[r2SCAN] dangling bond on nitrogen bridging two silicon atoms, with hydrogen introduced, near the interface of a Si2N2O film on (001)-oriented Si, 4.6 Å from interface 1 on the amorphous Si2N2O side (remark: one site in one model; a lower structure may be missing; not checked against measurements): binding energy (positive if bound) relative to a free H atom (Fermi level at the VBM of Si) = 4.04 eV, binding energy (positive if bound) relative to a free H atom (Fermi level at mid-gap of Si) = 3.66 eV, binding energy (positive if bound) relative to a free H atom (Fermi level at the CBM of Si) = 3.28 eV
[PBEsol on r²SCAN geometries] zinc(II) oxide (ZnO) in P6_3mc, no. 186, P substituting for O at the I2 intrinsic stacking fault on (0001), charge state -1 (remark: not checked against measurements): segregation energy (on the site nearest the fault plane, negative if bound, from the side of the polar fault on which the guest's energy is lower) = -0.030 eV
[r²SCAN + T-matrix and Boltzmann transport] wurtzite beryllia, H(i) defect, defect charge +1, conc. 1E20 cm-3, w/o free-carrier scattering, directional avg. (remark: this method missed its lab check on dopants that give free carriers; the defect's scattering is probably a little low; rough, as an atom is too loosely held to be harmonic): reduction of the lattice thermal conductivity at 300 K = 53 %, added thermal resistivity at 300 K = 3.2 m K/kW
[PBEsol] Yb-doped zinc-blende AlN (33.3% of cations replaced), fully relaxed, single Al32Yb16N48 SQS (remark: not checked against measurements): lattice constant a = 4.622 Å
[PBE0-D4//rev-vdW-DF2] sublimation 1/2 Ga2(mmp)2(Me)4(s) → GaC7H17O2(g), molecular crystal, P21/c symmetry, primitive-cell Z = 2, hypothetical structure with the In analogue as template (remark: the same calculation in rev-vdW-DF2 missed its lab check on differences between like compounds): static sublimation energy (no vibrations) = 126.3 kJ/mol, sublimation enthalpy at 298 K = 120.0 kJ/mol
[PBEsol] calcium- and molybdenum-codoped HfO2, space group Pbcn (No. 60), cation-site fractions 6.25% Ca and 6.25% Mo, fully relaxed, single Hf28Ca2Mo2O64 SQS (remark: not checked against measurements): shortest edge of the pseudocubic cell = 4.913 Å, middle edge of the pseudocubic cell = 5.203 Å, longest edge of the pseudocubic cell = 5.724 Å
[ωB97X-D3(BJ)] gaseous ZrCl(NH2)2⁺, singlet, cation of: diamidochlorozirconium: zero-point energy = 1.407 eV, lowest harmonic wavenumber = 68 cm-1, highest harmonic wavenumber = 3597 cm-1
[CCSD(T)//ωB97X-D3(BJ)] gaseous GeEt2, name: diethylgermanium (remark: not checked against measurements): vertical ionization energy = 8.12 eV, adiabatic ionization energy = 7.69 eV, vertical electron affinity = 0.54 eV, adiabatic electron affinity = 0.65 eV, anion vertical detachment energy = 0.69 eV
[PBEsol] polar orthorhombic (Pca21) HfO2 with Lu on 12.5% of the cation sites and compensating vacancies on 3.12% of the O sites, zero external stress, one Hf28Lu4O62 SQS supercell, one domain, index 1 for the long axis and 3 for the polar axis, pointing along P relative to fluorite (remark: not checked against measurements): elastic constant C11 = 337 GPa, elastic constant C22 = 375 GPa, elastic constant C33 = 380 GPa, elastic constant C23 = 130 GPa, elastic constant C13 = 113 GPa, elastic constant C12 = 145 GPa
[ωB97M-V//ωB97X-D3(BJ)] gaseous MoH4⁺, quartet, rearranged, cation of: molybdenum tetrahydride (remark: the doublet is spin-contaminated, so the true gap may differ much): electronic energy of the doublet relative to the quartet = 0.17 eV
[PBEsol ΔSCF on r²SCAN+rVV10 geometries] clean Rh(111) surface, O atom (bonded to C, and to Rh of the surface) of intact adsorbed HCOOH, surface concentration Γ = 1.01 nm⁻² (remark: not checked against measurements; at best metastable, as a reacted form is lower): core-level O 1s binding-energy shift (relative to O bonded to C in gaseous HCOOH, after adding the adsorbate-free surface's work function) = -1.44 eV
[LAK on r²SCAN geometries] amorphous InGaZnO4 of low density (5.24 g/cm³), O atom (bonded to 1 In, 1 Ga and 1 Zn at 1.83 to 2.05 Å) (the higher in coupling of 2 such), defect-free, quenched sample 7 (remark: such values missed their lab check; a learned potential made the glass): quadrupole coupling C_Q of ¹⁷O = 4.44 MHz
[scalar-relativistic Hartree-Fock] isolated system of one neutral argon atom and one neutral gallium atom, lowest-energy electronic solution found, classical scattering integral over the repulsive part of the pair potential, energy as ECM (remark: not checked against measurements): momentum-transfer cross section (at 100 eV) = 3.65 Å², momentum-transfer cross section (at 300 eV) = 2.04 Å², momentum-transfer cross section (at 1000 eV) = 1.03 Å², momentum-transfer cross section (at 3000 eV) = 0.501 Å²
[TASK] H_i near the a-Al2O3/a-InGa3Zn2O8 interface, depth of 2.6 Å in amorphous Al2O3 from interface 1, 1 O neighbor(s) in charge state +1, 1 Al neighbor(s) in charge state -1 (remark: one site in one model; a metastable level in HSE06; the same calculation in HSE06 missed its lab check): transition level above valence band of amorphous InGa3Zn2O8 (0/-1) = 1.35 eV
[HSE06-D3(BJ)//r²SCAN+rVV10 with a CCSD(T) cluster correction] α-cristobalite SiO2(101) surface with 4.9 single silanols/nm², etch step (*O)2SiF2 + H2O(g) + H2O(g) → (*O)SiF2(OH) + *OH + H2O(g) (H2O breaking the Si-O back bond, with a second H2O as the proton's relay; once the site has reacted with 1 HF), cell area 1.63 nm² (remark: r2SCAN+rVV10 missed its lab check on barriers; a higher saddle may lie on the way; the saddle covers only a later part of the step; the saddle covers only part of the step): activation barrier (from the adsorbed state) = 1.15 eV, transition-state energy (relative to the separated reactants) = -0.18 eV, reverse barrier (from the adsorbed products) = 0.49 eV, overall barrier (largest rise from any state to a later one, desorption included) = 1.21 eV
[rev-vdW-DF2] an adlayer of SiCl on Mo/Si-terminated tetragonal MoSi2(110), 1.25 nm² cell: work function (0.8 per nm²) = 4.76 eV, mean Bader charge per adsorbate (0.8 per nm²) = -0.37 e, work function (3.2 per nm²) = 5.16 eV, mean Bader charge per adsorbate (3.2 per nm²) = -0.18 e, work function (5.6 per nm²) = 5.36 eV, mean Bader charge per adsorbate (5.6 per nm²) = -0.12 e
[binary-encounter-Bethe (BEB) theory on Hartree-Fock orbitals with an ωB97M-V threshold] gaseous Ti(NMe2)2(OH)2, name: bis(dimethylamido)dihydroxotitanium (remark: not checked against measurements; Hartree-Fock's electronic state may differ from DFT's): total electron-impact ionization cross section at 50 eV = 20.2 Å², total electron-impact ionization cross section at 70 eV = 21.9 Å², total electron-impact ionization cross section at 100 eV = 21.8 Å², total electron-impact ionization cross section at 200 eV = 17.9 Å², total electron-impact ionization cross section at 500 eV = 10.8 Å², total electron-impact ionization cross section at 1000 eV = 6.58 Å²
[RPBE//rev-vdW-DF2] cleavage of chlorine from surface-bound RuCl2(CO), with RuCl(CO) and Cl both staying adsorbed, on RuAl(100) terminated by aluminum (remark: this method puts whole depositions too far uphill): reaction energy (each species adsorbed separately) = -0.50 eV
[HSE06 on r²SCAN+rVV10 geometries] m-Hf0.5Zr0.5O2 (100) slab in vacuum (P21/c, 6 cation layers), alternating Hf and Zr planes, 1 × (2 N substituted for 3 O) per 27 Å² cell on each surface (remark: not checked against measurements; the k-mesh can miss a band edge): ionisation energy (mean of both faces) = 6.12 eV, electron affinity (mean of both faces) = 2.36 eV, calculated band gap (counting any surface states) = 3.76 eV
[r²SCAN+rVV10] non-crystalline Al2O3 carrying 7.2 OH per nm² of surface, surface Al atom (bonded to 4 O, and to F of the adsorbate; 2.4 Å below the adsorbate-free surface's top heavy atom) beside intact adsorbed MoF6, surface concentration Γ = 0.90 nm⁻² (remark: one small patch, and a learned potential made the glass; the surface is metastable, as it has a lower form; includes a rearrangement of the slab; at best metastable, as a reacted form is lower; a bond of the surface opens): shortest bond length Al-O = 1.83 Å, longest bond length Al-O = 1.90 Å, bond length Al-F (to the adsorbate) = 1.83 Å
[LDA] Ca-doped rutile TiO2 with 1 Ca replacing Ti and 1 O vacancy per 12 formula units, stress-free Pm cell, most stable ordering found, in the frame of the ideal rutile cell with a ≤ b (remark: not checked against measurements; the rutile cell is partly reconstructed; the rutile cell can't hold a distortion that may lower it): lattice constant a = 4.578 Å, lattice constant b = 4.578 Å, lattice constant c = 2.934 Å, volume per formula unit = 30.74 Å³, largest deviation of a cell angle from 90° = 0.9 degrees
[r²SCAN+rVV10] HCl-adsorbed AlN(10-10) (surface density 3.2 HCl nm⁻², no preadsorbed species), 0.93 nm² supercell: highest occupied level of the slab's upper half (relative to vacuum) = -7.06 eV, lowest unoccupied level of the slab's upper half (relative to vacuum) = -3.36 eV
[r2SCAN] bulk Ge (Fd-3m) containing P_Ge defects at a site fraction of 1.85% (8.1×10²⁰ cm⁻³), periodic charge-neutral doping, pristine r2SCAN lattice constants, SOC not included, using the L-valley conduction band edge (remark: not checked against measurements; the Fermi level is uncertain; the sampled k-points may miss some valleys): Fermi level above the conduction band edge = 0.460 eV
[PBE0-D3(BJ)//ωB97X-D3(BJ)] the gas-phase dissociative ionization e⁻ + CF3Br → CF3 + Br⁺ + 2 e⁻: thermochemical threshold energy at 0 K = 14.66 eV